Calculated properties

- ZnAg₃Sr₄ [Pmm2]: r²SCAN modulus of rigidity (G) 13 GPa, Young's modulus (Y) 34 GPa
- Ca₂AsBr [R3̄m]: r2SCAN+rVV10 ΔE_f -1.80 eV/atom
- Ta₂Ba₅O₁₀ (110) surface [Cmc2₁]: r²SCAN surface energy per unit area 0.73 J/m2
- SnGa₃Sr₂ (011̄2) surface [P3m1]: r²SCAN surface energy per unit area 0.70 J/m2
- Ca4Bi2O [I4/mmm]: Meep, on r2SCAN+rVV10 with the gap of HSE06 wire-grid polarizer extinction ratio at 365 nm 31.0 dB, pass-axis transmittance of the wire grid at 365 nm 64 %
- SnCdTl₂Te₄ (100) surface [I4̄2m]: r²SCAN surface energy per unit area 0.18 J/m2
- TaKCl₆ [C2/c]: r2SCAN+rVV10 magnetic moment per atom 0.00 Bohr magnetons per atom
- Al₁₁O₁₅N (110) surface [P1]: r²SCAN (remark: may be polar) surface energy per unit area 1.86 J/m2
- Sn₂Ni₂NbSc [R3m]: HSE06 calculated smallest valence-to-conduction band separation at the same k-point 1.35 eV
- GaZn₂NaSe₄ [I4̄2m]: r²SCAN volumetric mass density 4.54 g/cm³, energy relative to competing phases 49 meV per atom
- Pt₅La₇ [C2/m]: r²SCAN resistivity ρ at 300 K 121.3 μΩ·cm
- NbLiO₂ [P6₃/mmc]: vdW-DF3-opt2 volumetric mass density 5.76 g/cm³, energy relative to competing phases -122 meV per atom
- Nb₂C [Pbcn]: r²SCAN magnetic moment per atom 0.00 Bohr magnetons per atom
- Be₂MgS₃ [Cc]: r²SCAN lattice thermal conductivity κ_a at 300 K from r2SCAN BTE calculations 22.31 W/m-K, BTE-calculated b-direction phonon thermal conductivity κ_ph at 300 K in r2SCAN 22.01 W/m-K, κ_ph ∥ c (300 K, BTE, r2SCAN) 22.19 W/m-K, phonon mean free path at which the normalized cumulative κ_L reaches 0.5 (BTE with r2SCAN, T = 300 K) 119.6 nm, direction-averaged phonon thermal conductivity of the isotopically pure crystal at 300 K from the Boltzmann transport equation with r2SCAN 22.65 W/m-K, four-phonon scattering fraction for heat-carrying modes at 300 K from the Boltzmann transport equation with r2SCAN 4.5 %
- Mg₃Y₂ [I4/mmm]: r²SCAN magnetic moment per atom 0.00 Bohr magnetons per atom
- Sr2ZnWO6 [P21/c]: r²SCAN volumetric mass density 6.92 g/cm³, energy relative to competing phases -5 meV per atom, cohesive energy of the solid 5.72 eV/atom